We ran GGA-PBE on Ti2InC in P63/mmc (+1.5% uniaxial strain along [11-20]) and found that its density of states within about 0.2 eV of the Fermi level is 0.311 states/eV per atom, its energy relative to the unstrained cell is 2.747 meV/atom and its uniaxial stress, positive in tension is 3.759 GPa.

When ordered Ge$_{0.75}$Si$_{1.25}$C in Pm, monoclinic is calculated with MACE-MPA-0 (machine-learned potential) (remark: doubtful: it relaxed to a cell whose proportions differ from the given one's by over 8%; without LO-TO splitting), the highest zone-center phonon is 803 cm⁻¹.

When ordered Sn$_{0.125}$Si$_{0.375}$Ge$_{0.5}$ in P$\bar{4}$3m, cubic is calculated with GGA-PBE, the formation energy is 0.07 eV per atom.

When ordered Sc$_{0.5}$Al$_{0.5}$YN$_{2}$ in P$\bar{4}$2m, tetragonal is calculated with DFT-LDA, the volume is 14.4 Å³ per atom.

We ran DFT-LDA on BC8 Si ((001) in-plane biaxial strain of +1%) and found that its energy relative to the unstrained cell is 2.007 meV/atom and its mean in-plane stress, positive in tension is 1.754 GPa.

We ran HSE03 on ordered ZnS$_{0.4}$Se$_{0.4}$Te$_{0.2}$ in I$\bar{4}$m2, tetragonal and found that its calculated band gap is 1.97 eV.

When Ga2S2Se in P-3m1 (at 1 GPa) is calculated with r2SCAN meta-GGA, the density of states within about 0.2 eV of the Fermi level is 0.320 states/eV per atom.

When ordered Hg$_{0.5}$Zn$_{0.5}$Se in P3m1, trigonal (under 4.5 GPa) is calculated with GGA-PBEsol, the volume is 23.9 Å³ per atom.

When L11 NiCu in R-3m (at 4 GPa) is calculated with GGA-PBEsol, the volume is 10.5 Å³ per atom.

We ran PW91 on AsAu$_{2}$BiO$_{8}$ in C2, monoclinic (uniaxial strain ε = +2% along [100]) and found that its calculated smallest direct gap is 1.108 eV.

When ClTl in Fm$\bar{3}$m, cubic is calculated with r²SCAN+SOC, the longitudinal speed of sound in a polycrystal is 2.274 km/s, the transverse speed of sound in a polycrystal is 1.058 km/s and the elastic Debye temperature is 110.5 K. As measured, ClTl (CsCl type, Pm-3m) has a longitudinal speed of sound of 2.276 km/s (300 K, Hill average from single-crystal constants, ultrasonic pulse) and a transverse speed of sound of 1.159 km/s (298 K, Hill average from single-crystal constants, ultrasonic pulse). As measured, ClTl (Pm-3m) has a Debye temperature of 125 K.

When TaTe2 in R-3m (+3% uniaxial strain along [11-20], other dimensions held) is calculated with PBE+D3(BJ), the lowest optical phonon at the zone centre (negative if imaginary) is 109.5 cm⁻¹.